DFT results

r2SCAN meta-GGA gives BaYO(BO3) in P-6m2 a density of 4.98 g/cc, an E<sub>compound</sub> − E<sub>competing</sub> phases of 53 meV atom⁻¹ and a cohesive energy of the solid of 6.67 eV atom⁻¹.

r2SCAN meta-GGA predicts that Rb<sub>2</sub>Hg<sub>7</sub> in P-3m1 has a density of 9.26 g/cc, an E<sub>compound</sub> − E<sub>competing</sub> phases of -5 meV atom⁻¹, a cohesive energy of the solid of 0.77 eV atom⁻¹ and a DOS at E<sub>F</sub> of 0.32 per eV per atom.

r2SCAN+rVV10 predicts that U3HfSb5 in P63/mcm has a density of 10.71 g/cc, a cohesive energy of the solid of 4.98 eV atom⁻¹ and a DOS at E<sub>F</sub> of 0.61 per eV per atom.

r2SCAN+D4 predicts that Si<sub>3</sub>H<sub>3</sub>OBr<sub>7</sub>·H<sub>2</sub>O in P1 has a density of 2.69 g/cc.

r2SCAN+rVV10 gives TlTbF<sub>6</sub> in Amm2 a density of 8.37 g/cc and an E<sub>compound</sub> − E<sub>competing</sub> phases of 29 meV atom⁻¹.

GGA-PBE gives AcCdTl in P6<sub>3</sub>mc a density of 9.57 g/cc, an E<sub>compound</sub> − E<sub>competing</sub> phases of -31 meV atom⁻¹, a cohesive energy of the solid of 2.52 eV atom⁻¹ and a DOS at E<sub>F</sub> of 0.16 per eV per atom.

r2SCAN meta-GGA predicts that LiEuAlF6 in F-43m has a density of 4.59 g/cc, an E<sub>compound</sub> − E<sub>competing</sub> phases of 22 meV atom⁻¹ and a cohesive energy of the solid of 5.19 eV atom⁻¹.

r2SCAN+U predicts that Cu2Mn3F10 in P-1 has a density of 4.21 g/cc and an E<sub>compound</sub> − E<sub>competing</sub> phases of 46 meV atom⁻¹.